DFT results

## triclinic AgFe<sub>2</sub>GaTe<sub>4</sub> in P1
PBEsol+DMFT results
remark: not the ground state
maximum long-time d-shell magnetic moment in the paramagnetic phase: 2.737 μB
maximum short-time (τ = 0) d-shell moment: 2.873 μB

## tetragonal Co<sub>2</sub>MnAl<sub>4</sub> in I4mm
HSE03 results
remark: not the ground state; doubtful
volume per atom: 12.7 Å³/atom

## YGa12 in Fm-3m
optB86b-vdW results
volume per atom: 22.7 Å³/atom

## rhombohedral Sn<sub>5</sub>Se<sub>6</sub> in R-3m
vdW-DF-cx results
volume per atom: 26.8 Å³/atom

## Cl1 Lu1 O4 Sb2 in P4/mmm
r2SCAN results
C13: 35.09 GPa
C33: 99.60 GPa
C44: 29.65 GPa
Poisson's ratio ν<sub>H</sub> in the Hill approximation: 0.264
aggregate compressional wave velocity V<sub>P</sub>: 4.661 km/s
shear sound speed (polycrystalline): 2.641 km/s

## trigonal MoCr<sub>3</sub>Al<sub>2</sub>C<sub>2</sub> in P3m1
HSE06 results
volume per atom: 11.3 Å³/atom

## hexagonal AlSe in P6<sub>3</sub>mc
PET-OMat-S+D3(BJ) (machine-learned potential) results
volume per atom: 24.6 Å³/atom

## rhombohedral Sc<sub>4</sub>Pt<sub>3</sub>In in R-3m
AM05 results
calculated E<sub>gap</sub>: 0.00 eV

## monoclinic C<sub>12</sub>H<sub>9</sub>NOS<sub>2</sub> in P2<sub>1</sub>/c
r²SCAN+D3(BJ) results
remark: without LO-TO splitting
highest Γ-point phonon frequency: 3267 cm⁻¹

## monoclinic RhCu<sub>4</sub>Al<sub>5</sub> in C2/m
MS0 results
calculated E<sub>gap</sub>: 0.00 eV

## orthorhombic MoPd<sub>4</sub>Ag in Pmmm, +2.4% biaxial strain parallel to (010)
WC results
mean density of states in a window of roughly ±0.2 eV centred on E<sub>F</sub>: 0.598 states/eV per atom

## monoclinic TaAs<sub>2</sub> in C2/m, -1% biaxial strain parallel to (001)
r2SCAN results
maximum distance from Ta to its first-shell neighbors: 3.388 Å
ε<sub>⊥</sub> (normal to the (001) plane): 0.547 %

## Hg3WN4 in I-42m, +2% uniaxial strain along [001]
PBEsol results
mean density of states in a window of roughly ±0.2 eV centred on E<sub>F</sub>: 0.153 states/eV per atom
strain energy per atom: 1.080 meV per atom
applied uniaxial stress (σ > 0 for tension): 1.183 GPa

## tetragonal PbAg<sub>2</sub>S<sub>2</sub> in I4<sub>1</sub>/amd
r2SCAN results
CBM effective mass: 0.23 m_e

## Rb2TiBrCl5 in I4mm, +2.25% uniaxial strain along [110], other dimensions held
LDA results
calculated E<sub>gap</sub>: 1.75 eV

## InZr4TiN4 in Cm
PBEsol results
volume per atom: 14.0 Å³/atom

## monoclinic La<sub>3</sub>LuTe<sub>2</sub>SeS in Pm
PBEsol results
volume per atom: 27.6 Å³/atom

## CoNi3Cu2 in P-3m1
r²SCAN+rVV10 results
total magnetic moment per atom: 0.63 μB per atom

## rhombohedral NaLi<sub>2</sub>Rh<sub>3</sub>S<sub>6</sub> in R-3, uniaxial [0001] strain of -0.8%
DSH results
calculated min. direct gap: 2.470 eV

## monoclinic SrCaPb<sub>2</sub>Te<sub>4</sub> in P2/m
GW (G0W0@PBEsol) results
calculated E<sub>gap</sub>: 2.03 eV

## orthorhombic MnB<sub>4</sub> in Pnnm, uniaxial [001] strain of +1.5%
MACE-MPA-0 (machine-learned potential) results
strain energy per atom: 1.453 meV per atom
applied uniaxial stress (σ > 0 for tension): 4.216 GPa

## rhombohedral In<sub>5</sub>Al<sub>3</sub>P<sub>4</sub>Sb<sub>4</sub> in R3m, cell parameters taken from In<sub>5</sub>Al<sub>3</sub>As<sub>4</sub>Sb<sub>4</sub>
HSE03 results
calculated E<sub>gap</sub>: 0.00 eV

## rock salt InTe, uniaxial [110] strain of -2%
r2SCAN results
mean density of states in a window of roughly ±0.2 eV centred on E<sub>F</sub>: 0.472 states/eV per atom
average electron speed at the Fermi level: 9.519 10⁵ m/s
strain energy per atom: 1.921 meV per atom
applied uniaxial stress (σ > 0 for tension): -1.000 GPa

## trigonal InAlP<sub>2</sub> in P3m1
HSE06 results
mass density: 3.690 g/cc
nearest-neighbor distance averaged over all atoms: 2.414 Å
lattice parameter a: 4.006 Å
c lattice constant: 6.597 Å
average distance from the P site to its 4 nearest neighbors: 2.462 Å

## C4H10S in P1
rVV10 results
harmonic mean of the directional hole effective masses: 4.045 m_e

## rhombohedral Al<sub>5</sub>N<sub>3</sub>PAs in R3m
PET-MAD-S 1.6 (machine-learned potential) results
G<sub>VRH</sub>: 53.22 GPa
modulus of elasticity (Hill average): 140.5 GPa
C11: 192.9 GPa
C12: 70.21 GPa
C13: 96.36 GPa
C33: 289.4 GPa

## rhombohedral Cs<sub>3</sub>MoO<sub>3</sub>Cl<sub>3</sub> in R3
HSE06 results
remark: doubtful
CBM effective mass: 5.04 m_e

## A15 V3Au in Pm-3n, -1% uniaxial strain along [001]
CHGNet 0.3.0 (machine-learned potential) results
strain energy per atom: 0.509 meV per atom
applied uniaxial stress (σ > 0 for tension): -1.235 GPa

## Sr2FeZnO6 in Fm-3m, at 6 GPa
SCAN results
mean density of states in a window of roughly ±0.2 eV centred on E<sub>F</sub>: 0.412 states/eV per atom
spin polarization around the Fermi energy: -92.32 %
highest spin magnetic moment among all atomic sites: 2.359 μB

## hexagonal MgSnB<sub>4</sub> in P6/mmm
HSE06 results
mean density of states in a window of roughly ±0.2 eV centred on E<sub>F</sub>: 0.228 states/eV per atom

## tetragonal SnTe<sub>3</sub> in P4/nmm, input structure in space group P4/nmm
rVV10 results
mean density of states in a window of roughly ±0.2 eV centred on E<sub>F</sub>: 0.507 states/eV per atom

## rhombohedral Sc<sub>3</sub>Ag<sub>3</sub>MnSe<sub>8</sub> in R-3m
PET-OMat-S (machine-learned potential) results
C44: 1.48 GPa
Poisson's ratio ν<sub>H</sub> in the Hill approximation: 0.421